First-principles data

When AsI3 in R-3 is calculated with r²SCAN+D3(BJ), the VRH shear modulus G is 8.62 GPa, the Hill-averaged Young's modulus is 18.68 GPa, the c11 is 26.21 GPa, the c12 is 2.85 GPa, the c13 is 0.15 GPa and the c33 is 13.15 GPa.
When the (001) IrCoSi2 surface in P21 (t_film = 9.2 Å) is calculated with PBEsol, the E_surf is 1.83 J m⁻².
When AgW in Pm-3m is calculated with r2SCAN, the density of states within about 0.4 eV of the Fermi energy is 0.994 states/eV per atom.
When neutral V_Hf in HfSnO4 in Cmmm (24-site supercell) is calculated with LDA (remark: doubtful: the moment doesn't fit the electron count, so bands are partly filled on this k-mesh), the calculated maximum gap around the Fermi energy is 2.374 eV and the calculated occupied-unoccupied gap is 0.000 eV.
We ran PW91 on ordered GeS0.25Se0.75 in Pm (remark: doubtful: it includes the strain energy of another functional's geometry) and found that its ΔEf is -0.24 eV per atom.
We ran HSE06@PBE on the (11-20) surface of wurtzite SiGe in P63mc (11.9 Å film, hydrogen-capped) and found that its calculated min. direct gap is 2.185 eV.
When Ti2MoWFe8 in P3m1 is calculated with optB88-vdW (remark: doubtful), the density of states within about 0.4 eV of the Fermi energy is 1.366 states/eV per atom, the spin polarisation near the Fermi level is 0.98 % and the largest local magnetic moment (spin contribution) is 0.647 μB.
We ran PBEsol on Hf2O2STe in P21 (remark: doubtful: it includes the strain energy of another functional's geometry) and found that its ΔEf is -2.29 eV per atom.
We ran PET-OMat-S (machine-learned potential) on Sn_P in TaPO5 in C2/c (1 out of 4) and found that its substitution energy is 5.40 eV.
We ran PBE on the (110) surface of NbP in I41md (7.1 Å film) and found that its work function φ is 3.95 eV.
When HfGeO4 (I41/a) is measured, the bulk modulus is 242 GPa. When HfGeO4 in Fmmm is calculated with MACE-MPA-0 (machine-learned potential), the K0 is 77 GPa.
When LuScSiGeO7 in P1 is calculated with r²SCANh, the calculated energy band gap is 6.04 eV.